formula  case  functional  remark  interlayer spacing (between the W and the upper TiSi2) [Å]  minimum W–Si separation between W and the overlying TiSi₂ [Å]  minimum W–Ti separation between W and the overlying TiSi₂ [Å]
C54 TiSi2(001) / 4 atomic planes of bcc W(110) / C54 TiSi2(001) junction  listed from the bottom up, matched at 4:11:4 surface cells, strained by up to 2.2%, each crystal's close-packed rows turned from the last one's by 13° then 13°, with a the shortest axis and c the longest  r²SCAN  an idealized interface  2.25  2.46  2.57